Computed values

crystal  space group  case  theory  remark  result
zinc-blende BP  F-43m  interstitial Cl, charge +1, no free-carrier scattering  HSE06 (partly with r2SCAN force constants) + T-matrix and Boltzmann transport  the same calculation in r2SCAN missed its lab check on dopants that give free carriers; from a small supercell, whose images affect the defect strongly  defect concentration for a 10% reduction in lattice thermal conductivity at 300 K 3.1e+18 cm^-3; defect concentration for a 50% reduction in lattice thermal conductivity at 300 K 5.2e+19 cm^-3
sapphire (aluminum oxide)  -  Se_{O}, q = +4, Se relaxed off-site to a vacancy–interstitial-like geometry, no electron–phonon scattering, isotropic average  PBEsol (partly with r2SCAN force constants) + T-matrix and Boltzmann transport  the same calculation in r2SCAN missed its lab check on dopants that give free carriers; the defect's scattering is probably a little low  defect concentration for a 10% reduction in lattice thermal conductivity at 300 K 1.1e+19 cm^-3; defect concentration for a 50% reduction in lattice thermal conductivity at 300 K 1.7e+20 cm^-3
zinc blende Ge0.5Si0.5  -  Au_{i}, modeled as ordered, charge state q = +1, no phonon scattering by electrons or holes  r2SCAN + T-matrix and Boltzmann transport  this method missed its lab check on dopants that give free carriers; may not be converged in the phonon mesh; the real, disordered material conducts heat much less well; rough, as an atom is too loosely held to be harmonic  defect concentration for a 10% reduction in lattice thermal conductivity at 300 K 5.5e+17 cm^-3; defect concentration for a 50% reduction in lattice thermal conductivity at 300 K 1.4e+19 cm^-3
3C-SiC  F-43m  Mg on C's site, neutral, Mg relaxed off the site, like an interstitial beside a vacancy  PBEsol (partly with r2SCAN force constants) + T-matrix and Boltzmann transport  the same calculation in r2SCAN missed its lab check; may not be converged in the phonon mesh; from a small supercell, whose images affect the defect strongly  defect concentration for a 10% reduction in lattice thermal conductivity at 300 K 1.4e+18 cm^-3; defect concentration for a 50% reduction in lattice thermal conductivity at 300 K 2.7e+19 cm^-3
monoclinic zirconium dioxide  -  vacancy on O's site, neutral defect on a triply coordinated O site, averaged over crystal directions  PBEsol (partly with r2SCAN force constants) + T-matrix and Boltzmann transport  the same calculation in r2SCAN missed its lab check; the change in the bonds probably reaches beyond the atoms calculated; the host's anharmonic force constants fit less well than usual; a lower structure may have been missed; this charge state may not be the stable one  defect concentration for a 10% reduction in lattice thermal conductivity at 300 K 9.5e+19 cm^-3
w-aluminum nitride  -  Co_{Al}, +2 charge state, excluding phonon scattering by free carriers, isotropic average  PBEsol (partly with r2SCAN force constants) + T-matrix and Boltzmann transport  the same calculation in r2SCAN missed its lab check on dopants that give free carriers; the defect's scattering is probably a little low; from a small supercell, whose images affect the defect strongly  defect concentration for a 10% reduction in lattice thermal conductivity at 300 K 7.3e+18 cm^-3; defect concentration for a 50% reduction in lattice thermal conductivity at 300 K 1e+20 cm^-3
B4 zinc oxide  -  Au_{Zn}, off-site Au, q = +1, direction-averaged, carrier scattering not included  HSE06 (partly with r2SCAN force constants) + T-matrix and Boltzmann transport  the same calculation in r2SCAN missed its lab check on dopants that give free carriers; the defect's scattering is probably a little low  defect concentration for a 10% reduction in lattice thermal conductivity at 300 K 5.8e+18 cm^-3; defect concentration for a 50% reduction in lattice thermal conductivity at 300 K 1.1e+20 cm^-3
β-Ga2O3  C2/m  Ni on Ga's site, octahedral Ga site, charge +1, no free-carrier scattering, averaged over directions  PBEsol (partly with r2SCAN force constants) + T-matrix and Boltzmann transport  the same calculation in r2SCAN missed its lab check on dopants that give free carriers; the defect's scattering is probably a little low; the change in the bonds probably reaches beyond the atoms calculated  defect concentration for a 10% reduction in lattice thermal conductivity at 300 K 1.6e+20 cm^-3